crystal & symmetry & method & result \\
\hline
Ag$_{2}$Sc$_{2}$HfS$_{6}$ & P$\bar{3}$1m & r²SCAN shifted to the HSE06 gap & n$_{o}$(589 nm) 3.22; RI at 589 nm (along c) 3.28 \\
Li3CuNp2Se6 & C2/m & r²SCAN shifted to the HSE06 gap & refractive index n along [010] at λ = 589 nm 1.56; index of refraction at 589 nm along a principal axis tilted 6° from a 1.66; index of refraction at 589 nm almost perpendicular to the ab-plane 2.47 \\
Ba(O$_{2}$)$_{3}$ & C2/c & r²SCAN shifted to the HSE06 gap & refractive index n along [010] at λ = 589 nm 0.94; index of refraction at 589 nm along a principal axis tilted 36° from a 1.11; refractive index at 589 nm at 33° to the c axis 1.50 \\
C$_{16}$H$_{11}$AgF$_{2}$N$_{3}$O$_{2}$P & P$\bar{1}$ & r²SCAN+rVV10 shifted to the HSE06 gap & index of refraction at 589 nm along a principal axis tilted 21° from a 1.57; RI (λ = 589 nm, close to the ac-plane normal) 1.74; refractive index at 589 nm at 22° to the c axis 2.62 \\
MgCdS$_{2}$ & Pna2$_{1}$ & r²SCAN shifted to the HSE06 gap & refractive index along the a axis at 589 nm 2.19; refractive index n along [010] at λ = 589 nm 2.20; RI at 589 nm (along c) 2.21 \\
NaAc$_{2}$TaS$_{6}$ & R$\bar{3}$ & r²SCAN+rVV10 shifted to the HSE06 gap & n$_{o}$(589 nm) 3.15; RI at 589 nm (along c) 3.61 \\
KLiHgS$_{2}$ & I$\bar{4}$m2 & r²SCAN shifted to the HSE06 gap & n$_{o}$(589 nm) 2.56; RI at 589 nm (along c) 2.60 \\
CaGeVO$_{5}$ & C2/c & r²SCAN+U shifted to the HSE06 gap & refractive index n at 589 nm for polarisation normal to (100) 1.99; refractive index n along [010] at λ = 589 nm 1.99; RI at 589 nm (along c) 2.35 \\
Cu3GeO2(PO4)2 & P21/m & r²SCAN shifted to the HSE06 gap & index of refraction at 589 nm along a principal axis tilted 29° from a 1.75; refractive index n along [010] at λ = 589 nm 1.86; refractive index at 589 nm at 43° to the c axis 1.87 \\
BiHgF$_{5}$ & C2/c & r²SCAN shifted to the HSE06 gap & index of refraction at 589 nm along a principal axis tilted 28° from a 1.76; refractive index n along [010] at λ = 589 nm 1.79; refractive index at 589 nm at 33° to the c axis 1.85 \\
C10H10CdCl2N2S2 & C2/c & r²SCAN+rVV10 shifted to the HSE06 gap & refractive index at 589 nm at 8° to the c axis 1.69; refractive index n along [010] at λ = 589 nm 2.01; refractive index at 589 nm nearly normal to the bc plane 2.18 \\
beta-ZrMo$_{2}$O$_{8}$ & - & r²SCAN shifted to the HSE06 gap & refractive index at 589 nm at 19° to the c axis 2.15; refractive index n along [010] at λ = 589 nm 2.28; index of refraction at 589 nm along a principal axis tilted 14° from a 2.33 \\
Cs$_{4}$SmTb$_{3}$Se$_{8}$ & R$\bar{3}$m & r²SCAN+rVV10 shifted to the HSE06 gap & n$_{o}$(589 nm) 2.48; RI at 589 nm (along c) 2.37 \\
LiIn(SeO$_{4}$)$_{2}$ & C2/m & r²SCAN shifted to the HSE06 gap & index of refraction at 589 nm along a principal axis tilted 26° from a 1.77; refractive index n along [010] at λ = 589 nm 1.77; refractive index at 589 nm at 28° to the c axis 1.81 \\
C$_{14}$H$_{9}$F$_{5}$N$_{2}$O$_{2}$ & P2$_{1}$ & r²SCAN+rVV10 shifted to the HSE06 gap & refractive index at 589 nm nearly normal to the bc plane 1.62; refractive index n along [010] at λ = 589 nm 1.81; refractive index at 589 nm at 9° to the c axis 1.90 \\
Mg$_{3}$V$_{2}$Si$_{4}$O$_{14}$ & C2/c & r²SCAN+U shifted to the HSE06 gap & refractive index at 589 nm nearly normal to the bc plane 1.71; refractive index n along [010] at λ = 589 nm 1.74; refractive index at 589 nm at 4° to the c axis 1.86 \\
BaSn2S4 & Pnma & r²SCAN+rVV10 shifted to the HSE06 gap & refractive index along the a axis at 589 nm 2.57; refractive index n along [010] at λ = 589 nm 2.70; RI at 589 nm (along c) 2.69 \\
CH$_{2}$N$_{6}$O$_{2}$ & P$\bar{1}$ & r²SCAN+rVV10 shifted to the HSE06 gap & refractive index for 589 nm light polarised at an angle of 27° to the b-axis 1.59; index of refraction at 589 nm almost perpendicular to the ab-plane 1.90; index of refraction at 589 nm along a principal axis tilted 18° from a 2.03 \\
GdInI$_{6}$ & C2 & r²SCAN+rVV10 shifted to the HSE06 gap & index of refraction at 589 nm almost perpendicular to the ab-plane 2.33; index of refraction at 589 nm along a principal axis tilted 5° from a 2.42; refractive index n along [010] at λ = 589 nm 2.42 \\
CsCeCrO4 & Imma & r²SCAN+U shifted to the HSE06 gap & refractive index along the a axis at 589 nm 2.11; refractive index n along [010] at λ = 589 nm 2.27; RI at 589 nm (along c) 2.27 \\
SrAg$_{2}$PuCl$_{8}$ & P$\bar{1}$ & r²SCAN+rVV10 shifted to the HSE06 gap & refractive index for 589 nm light polarised at an angle of 42° to the b-axis 1.03; index of refraction at 589 nm almost perpendicular to the ab-plane 1.89; index of refraction at 589 nm along a principal axis tilted 40° from a 2.76 \\
TlGaSiO$_{4}$ & P31c & r²SCAN shifted to the HSE06 gap & n$_{o}$(589 nm) 1.84; RI at 589 nm (along c) 1.82 \\
SrSnO$_{3}$ & Cmcm & r²SCAN shifted to the HSE06 gap & refractive index along the a axis at 589 nm 1.99; refractive index n along [010] at λ = 589 nm 1.95; RI at 589 nm (along c) 1.93 \\
Sr2Zn2O2TeSe & P3m1 & r²SCAN shifted to the HSE06 gap & n$_{o}$(589 nm) 2.46; RI at 589 nm (along c) 2.22 \\